DFT results

We ran PBEsol on ScAsS [P4/nmm] and found that its formation energy from the elements is -1.43 eV per atom.

When Ag2HgSiTe4 [I-42m] is calculated with PET-OMat-S (machine-learned potential), the V/N is 32.5 A^3/atom.